Calculated properties

the gas-phase dissociation RhMeF2 → RhF2 + CH3 was studied in ωB97M-V//ωB97X-D3(BJ) (remark: not checked against measurements), where its bond dissociation energy at 0 K equals 1.73 eV.
the reaction IrH(PF3)3(g) → Ir(PF3)3(g) + H(g) was studied in B2GP-PLYP-D3(BJ)//ωB97X-D3(BJ) (remark: not checked against measurements), where its bond dissociation energy at 0 K equals 3.46 eV.
the gas-phase dissociation TaCl3(OtBu) → TaCl2(OtBu) + Cl was studied in ωB97M-V//ωB97X-D3(BJ) (remark: not checked against measurements; spin-contaminated), where its bond dissociation energy at 0 K equals 4.24 eV.
Within PBE0-D3(BJ)//ωB97X-D3(BJ), the gas-phase dissociation SbH2(NEtMe) → SbH(NEtMe) + H (remark: not checked against measurements) is found to have a bond dissociation energy at 0 K of 2.53 eV.
Within B2GP-PLYP-D3(BJ)//ωB97X-D3(BJ), the gas-phase dissociation ZnCl(OMe) → Zn(OMe) + Cl (remark: not checked against measurements) is found to have a bond dissociation energy at 0 K of 4.39 eV.
the reaction Zr(OH)2(g) → Zr(OH)(g) + OH(g) was studied in r2SCAN-D4//ωB97X-D3(BJ) (remark: not checked against measurements; a ground state's spin is unsure), where its bond dissociation energy at 0 K equals 5.53 eV.
Within PBE0-D3(BJ)//ωB97X-D3(BJ), the gas-phase dissociation Rh(EtCp)(CO)2 → Rh(EtCp)(CO) + CO (remark: not checked against measurements; a ground state's spin is unsure) is found to have a bond dissociation energy at 0 K of 2.41 eV.
Within ωB97M-V//ωB97X-D3(BJ), the gas-phase dissociation GaH2(NHtBu) → GaH2 + NHtBu (remark: not checked against measurements) is found to have a bond dissociation energy at 0 K of 3.70 eV.
Within PBE0-D3(BJ)//ωB97X-D3(BJ), the gas-phase dissociation Fe(CO)3(NCMe) → Fe(CO)3 + MeCN (NCMe: acetonitrile) (remark: not checked against measurements) is found to have a bond dissociation energy at 0 K of 1.24 eV.
the gas-phase dissociation TaH4 → TaH3 + H was studied in r2SCAN-D4//ωB97X-D3(BJ) (remark: not checked against measurements), where its bond dissociation energy at 0 K equals 2.94 eV.
Within r2SCAN-D4//ωB97X-D3(BJ), the gas-phase dissociation NiCl2(NMe3) → NiCl2 + NMe3 (remark: not checked against measurements) is found to have a bond dissociation energy at 0 K of 1.36 eV.
the reaction SF4Cl(g) → SF3Cl(g) + F(g) was studied in PBE0-D3(BJ)//ωB97X-D3(BJ) (remark: not checked against measurements), where its bond dissociation energy at 0 K equals 1.96 eV.
Within PBE0-D3(BJ)//ωB97X-D3(BJ), the gas-phase dissociation Si(vinyl)Cl → Si(vinyl) + Cl (remark: not checked against measurements) is found to have a bond dissociation energy at 0 K of 4.46 eV.
Within B2GP-PLYP-D3(BJ)//ωB97X-D3(BJ), the gas-phase dissociation PO → P + O (remark: not checked against measurements) is found to have a bond dissociation energy at 0 K of 6.04 eV.
the reaction MoS3(g) → MoS2(g) + S(g) was studied in CCSD(T)//ωB97X-D3(BJ) (remark: not checked against measurements; some of this molecule's thresholds have a large triples correction), where its bond dissociation energy at 0 K equals 4.33 eV.
the gas-phase dissociation SiCl2(SMe2) → SiCl(SMe2) + Cl was studied in r2SCAN-D4//ωB97X-D3(BJ) (remark: not checked against measurements), where its bond dissociation energy at 0 K equals 4.19 eV.
the loss of one Ga atom from Ga(NCO) to give NCO in the gas phase was studied in r2SCAN-D4//ωB97X-D3(BJ) (remark: not checked against measurements), where its bond dissociation energy at 0 K equals 4.57 eV.
the gas-phase dissociation PHMe2 → PHMe + CH3 was studied in B2GP-PLYP-D3(BJ)//ωB97X-D3(BJ) (remark: not checked against measurements), where its bond dissociation energy at 0 K equals 2.97 eV.
the gas-phase dissociation TaCl2(OMe) → TaCl(OMe) + Cl was studied in B2GP-PLYP-D3(BJ)//ωB97X-D3(BJ) (remark: not checked against measurements; a ground state's spin is unsure), where its bond dissociation energy at 0 K equals 4.75 eV.
the gas-phase dissociation RhH(PF3)2 → Rh(PF3)2 + H was studied in B2GP-PLYP-D3(BJ)//ωB97X-D3(BJ) (remark: not checked against measurements), where its bond dissociation energy at 0 K equals 2.72 eV.
the gas-phase dissociation Sb(SiH3) → Sb + SiH3 was studied in CCSD(T)//ωB97X-D3(BJ) (remark: not checked against measurements), where its bond dissociation energy at 0 K equals 2.07 eV.
Within ωB97M-V//ωB97X-D3(BJ), the reaction RuI(CO)(g) → RuI(g) + CO(g) (remark: not checked against measurements; a ground state's spin is unsure) is found to have a bond dissociation energy at 0 K of 1.57 eV.
Within ωB97M-V//ωB97X-D3(BJ), the gas-phase dissociation PH2(NMe2) → PH(NMe2) + H (remark: not checked against measurements) is found to have a bond dissociation energy at 0 K of 3.14 eV.
the gas-phase dissociation NHEt → CH2=NH + CH3 (parent molecule: ethylaminyl radical) was studied in PBE0-D3(BJ)//ωB97X-D3(BJ) (remark: not checked against measurements), where its bond dissociation energy at 0 K equals 1.06 eV.